Compound  Symmetry  System  Method  Density of states within about 0.4 eV of the Fermi level [states/eV per atom]
WTiTe4  P-6m2  As_Te (next to 3 W), site fraction 1/16  rev-vdW-DF2  0.565